## perovskite NaTaO3, stress-free, space group Pnma
r²SCAN+rVV10 results
remark: not checked against measurements
average bond length at the Na sites: 2.517 Å
minimum Na bond distance d_min: 2.357 Å
ECN of Na: 7.7
largest Na displacement magnitude u_max from ideal positions: 0.17 Å
average bond length at the Ta sites: 1.979 Å
minimum Ta bond distance d_min: 1.978 Å